Calculated properties

crystal  case  method  remark  Arrhenius activation energy of molecular desorption at 250 °C [eV]  log10 of the first-order rate constant for molecular desorption in s⁻¹ at 150 °C  log10 of the first-order rate constant for molecular desorption in s⁻¹ at 250 °C  log10 of the first-order rate constant for molecular desorption in s⁻¹ at 350 °C  log10 of the first-order rate constant for molecular desorption in s⁻¹ at 450 °C
methylated a-SiO₂ slab modeling SiOCH, bearing 2.8 Si-CH₃ groups and 1.4 OH groups per nm²  H2 adsorbed on a full inhibitor layer of methanesulfonic acid (bound by MeSO3H + OH* → CH3SO3* + H2O; 0.7 per nm²), 1.45 nm² supercell  transition-state theory on HSE06-D3(BJ)//r²SCAN+rVV10  r2SCAN+rVV10 missed its lab check on layers' densities and losses; one patch of a glass that a learned potential made; the slab may have a lower form  0.02  11.7  11.8  11.8  11.8